Calculations on an O atom (bonded to 1 In, 1 Ga and 1 Zn; 3.22 Å from the defect) at an O vacancy holding two H (charge 0; as two H on metals; the missing O was bonded to 2 In and 1 Ga; nearest metals Ga at 1.7 Å, In at 2.0 Å, In at 2.4 Å, Ga at 3.3 Å and Zn at 3.8 Å) in low-density amorphous InGaZnO4 (4.75 g/cm³) with HSE06 on r²SCAN geometries (remark: such values missed their lab check; a learned potential made the glass) yield a quadrupole coupling C_Q of ¹⁷O of 4.83 MHz.